At the rev-vdW-DF2 level, the reaction CH* → C* + H* on Si-terminated TiSi(210) (axes b < c < a) shows a C-H distance in the transition state (breaking bond) of 1.68 Å, a magnitude of the transition state's imaginary frequency (rigid slab) of 1118 cm-1, a net Bader charge on the adsorbate in the transition state of -1.70 e and a zero-point correction to the forward barrier of -0.13 eV.
According to r2SCAN+rVV10, the band of the antisymmetric deformation of CH3 bonded to Si (2 modes per cell) at the reacting site after the step SiH3CH3(g) → SiH2CH3* + H* (at two bonded surface atoms (bare Ge and bare Ge)) on otherwise H-passivated (110) surface of Ge (in-plane cell area of 1.4 nm²) (remark: not checked against measurements; this method's intensities are noisy on Si and Ge, and weak ones by twofold or more; the product may have lower forms) has an infrared intensity (per cell, field normal to the surface) of 2.3 km/mol.